Simulation summary

1. amorphous Al2O3 with 7.2 F per nm², C atom (bonded to 3 H and Al; one of 2 alike) of intact adsorbed AlMe2(OiPr), coverage 0.90 per nm²: PBEsol ΔSCF on r²SCAN+rVV10 geometries (remark: its lab check passed, but had no case like this; one small patch, and a learned potential made the glass; the surface is metastable, as it has a lower form; a bond of the surface opens) C 1s core ionization energy (relative to the vacuum level of the surface with no adsorbate, calibrated using one experimental peak) 289.17 eV
2. hydroxylated monoclinic HfO2(-111) surface (2.3 terminal OH/nm², 2.3 bridging OH/nm²), C atom (in C9H16HfN2; bonded to H, 2 C and Hf; one of 5 alike) of the adsorbed product of the step O-Hf(C5H5)(NMe2)2* + O → O-Hf(C5H5)(NMe2)(NMeCH2)* + OH (earlier: HfCp(NMe2)3 binds at O-H and loses NMe2 as HNMe2), adsorbate coverage of 0.76 per nm²: r²SCAN ΔSCF on r²SCAN+rVV10 geometries (remark: its lab check passed, but had no case like this; the product may have lower forms) C 1s core ionization energy (relative to the vacuum level of the surface with no adsorbate, calibrated using one experimental peak) 289.61 eV
3. dried amorphous SiO2, with strained, exposed Si and 1.4 free OH per nm², C atom (bonded to 3 H and N; one of 8 alike) of intact adsorbed Sn(NMe2)4, coverage 0.69 per nm²: r²SCAN ΔSCF on r²SCAN+rVV10 geometries (remark: its lab check passed, but had no case like this; one small patch, and a learned potential made the glass; the surface is metastable, as it has a lower form) C 1s core ionization energy (relative to the vacuum level of the surface with no adsorbate, calibrated using one experimental peak) 291.68 eV